First-principles data

Compound  Case  Functional  Remark  IIR per cell (E ⊥ surface) [km/mol]
SiO₂(101) (α-cristobalite, 4.9 single silanols/nm²)  band of the C-H stretch of CH bonded to two C and Ru (5 modes per cell) at the reacting site before the step O-Ru(C5H5)(CO)2* + H2O → O-Ru(OH)(CO)2* + CpH (earlier: RuCpEt(CO)2 binds at O-H and loses Et as C2H6), lateral cell size 1.6 nm²  PBEsol  not checked against measurements  10